Computed values

Formula	Symmetry	Case	Method	Remark	Result	experimental value
TiZrPb2O6	P4/mmm	-	PBEsol	-	calculated band gap 1.61 eV	-
Ba2BiTaO6	R-3	+1% biaxial strain in the (0001) plane	PBE	-	volume 16.4 Å³/atom	-
RuHfC	P-62m	-	r²SCAN+rVV10	-	density of states within about 0.2 eV of the Fermi level 0.448 states/eV per atom	-
Ti3SrBa2O9	Cmmm	+1% biaxial strain in the (001) plane, other dimensions held	PBEsol	doubtful	energy relative to the unstrained cell 3.025 meV/atom	-
In4Se3	Pnnm	+3.6% biaxial strain in the (001) plane	LDA (VWN)	doubtful: the gap is so narrow that the bands may be crossed or inverted	calculated smallest direct gap 0.097 eV	unstrained In4Se3 (Pnnm): band gap 0.65 eV (approximate)
Zr2LaNaO6	P4/mmm	at 6 GPa	revPBE	-	calculated band gap 3.28 eV	-
Ca3ZrCAs2	P-6m2	-	PBEsol	-	calculated band gap 0.00 eV	-
Al2NiTa	I-4m2	+3% uniaxial strain along [110], other dimensions held	LDA	-	mean distance to the nearest neighbour 2.646 Å; shortest distance from Ni to its first shell of neighbours 2.646 Å; longest distance from Ni to its first shell of neighbours 2.755 Å	-
InBSb2	P-4m2	-	PET-MAD-S 1.6 (machine-learned potential)	-	lowest optical phonon at the zone centre (negative if imaginary) 71.99 cm⁻¹	-
Nb4AsP3	C2	-2% uniaxial strain along [010]	PBE	-	lattice constant a 4.801 Å; lattice constant b 11.27 Å; lattice constant c 4.801 Å; density 6.899 g/cm³; mean distance to the nearest neighbour 2.539 Å; shortest distance from Nb to its first shell of neighbours 2.518 Å	-
AlScN2	C2/m	-0.8% biaxial strain in the (010) plane	CHGNet 0.3.0 (machine-learned potential)	-	volume 10.0 Å³/atom	-
MoReS2Se2	Pm	+2.4% biaxial strain in the (001) plane	PBE+D3(BJ)	-	longest distance from Se to its first shell of neighbours 2.579 Å; strain normal to the (001) plane -1.316 %	-